Within HISS, the F–vacancy complex (F$_{\mathrm{i}}$–V$_{\mathrm{Ge}}$) in diamond-cubic Ge (net spin 0 μB at charge +1 and 1 μB at charge 0) (remark: this method missed its lab check) is found to have a (1+/0) thermodynamic transition level above the valence band edge of 0.20 eV and a (1+/0) thermodynamic transition level below the conduction band edge of 0.87 eV.
interstitial Sn in amorphous Si$_3$N$_4$ (mean over cells' lowest sites) was studied in PBEsol on r2SCAN geometries (remark: not checked against measurements; a learned potential made the glass; the guest binds to a flaw of the glass in some cells; charge or spin leaves the guest in some cells; an electronic state is unsure; a charge between them is left out, as it didn't stay on the guest; inside a band), where its (4+/2+) thermodynamic transition level above the valence band edge equals -0.64 eV.
Within r2SCAN+rVV10 + spin-orbit coupling, substitutional Ni on the Mo site in freestanding 2H-MoS$_2$ monolayer (remark: such values missed their lab check) is found to have a (1+/0) thermodynamic transition level above the valence band edge of 0.14 eV, a (1+/0) thermodynamic transition level below the conduction band edge of 1.58 eV, a (+1/0) charge transition level relative to the vacuum level of -5.98 eV, a (0/1-) thermodynamic transition level above the valence band edge of 1.23 eV, a (0/1-) thermodynamic transition level below the conduction band edge of 0.49 eV and a (0/-1) charge transition level relative to the vacuum level of -4.89 eV.
Al adsorbed on free-standing monolayer 1T-PtSe$_2$ was studied in r2SCAN+rVV10 + spin-orbit coupling (remark: the same atoms are lower as another defect; such values missed their lab check), where its (2+/1+) thermodynamic transition level above the valence band edge equals -0.79 eV, its (2+/1+) thermodynamic transition level below the conduction band edge equals 2.18 eV and its (+2/+1) charge transition level relative to the vacuum level equals -6.54 eV.